As on P's site at the Ga core of the Lomer edge dislocation in GaP (F-43m) (Burgers vector 1/2⟨110⟩, line along ⟨110⟩, glide plane (001), core structure: 5/7 ring, one defect per 15.4 Å of line) was studied in r2SCAN (remark: this method missed its lab check in Si; the crystal between the cell's cores is strongly sheared), where its binding energy to the dislocation (positive if they attract, charge 0) equals 0.40 eV.
Within detailed balance with unit sticking on optB88-vdW//rev-vdW-DF2, SiHCl3 on the Si/Ti-terminated (0001) surface of Ti5Si3 (remark: the same calculation in rev-vdW-DF2 missed its lab check on binding energies; the program warned about an electronic state) is found to have a log10 of the desorption rate constant in s⁻¹ (200 °C) of -10.0, a log10 of the desorption rate constant in s⁻¹ (300 °C) of -5.3 and a log10 of the desorption rate constant in s⁻¹ (400 °C) of -2.1.